Computed values

PdF5 (C2/c) by HSE06 -> calculated energy band gap 1.41 eV
gallosilicate sodalite Na4Ga3Si3O12Cl by r2SCAN -> calculated energy band gap 4.87 eV
K2LiSbBr6 (R-3) by HSE06 -> calculated energy band gap 3.37 eV
Pt2PdSi (Cmcm) by HSE06 -> calculated energy band gap 0.00 eV
Cs5Au4I (P4/mmm) by HSE06 -> calculated energy band gap 1.55 eV
EuSnSbO6 (P312) by r2SCAN -> calculated energy band gap 0.55 eV
CrCmTeO6 (P-31c) by r2SCAN+U -> calculated energy band gap 2.78 eV
Sr3CeTi4O12 (Pm) by HSE06 -> calculated energy band gap 0.00 eV
Na3Ag3CuCl8 (C2/m) by HSE06 -> calculated energy band gap 2.01 eV
Ce4B4I5 (C2/m) by r2SCAN+rVV10 -> calculated energy band gap 0.13 eV
MnTi3Sb2(PO4)6 (P1) by r2SCAN+U -> calculated energy band gap 0.56 eV
RbPuSn2Br8 (P-1) by r2SCAN+rVV10 -> calculated energy band gap 0.95 eV